Computed values

Within r2SCAN+rVV10, a Cl atom (in a molecule with no bond to the surface; bonded to 2 F) of intact adsorbed ClF3 on bare amorphous InGaZnO4 (coverage 0.86 per nm²) (remark: one small patch, and a learned potential made the glass; partly dissociated, with a bond stretched by over 18%; at best metastable, as a reacted form is lower) is found to have a Cl-F bond distance of 1.68 Å and a Δz above the uppermost heavy atom of the adsorbate-free surface of 0.3 Å.
Within r2SCAN+rVV10, a Cl atom (in ClF; bonded to F, and to O of the surface) of reacted ClF3 (split into ClF (on O and Zr) and 2 × F (on Zr)) on bare m-ZrO2(-111) surface (surface coverage 0.75 nm⁻²) (remark: other products may be lower) is found to have a Cl-F bond distance of 1.73 Å, a chlorine–oxygen bond distance to the surface of 1.50 Å and a Δz above the uppermost heavy atom of the adsorbate-free surface of 1.7 Å.
Within r2SCAN+rVV10, a Cl atom (in ClF, which has no bond to the surface; bonded to F) of reacted ClF3 (split into ClF (with no bond to the surface), CH3F (with CH3 from the slab, with no bond to the surface) and F (on Si)) on α-cristobalite SiO2(101) with a surface Si–CH3 density of 4.9 nm⁻² (surface coverage 0.61 nm⁻²) (remark: other products may be lower) is found to have a Cl-F bond distance of 1.64 Å and a Δz above the uppermost heavy atom of the adsorbate-free surface of 0.9 Å.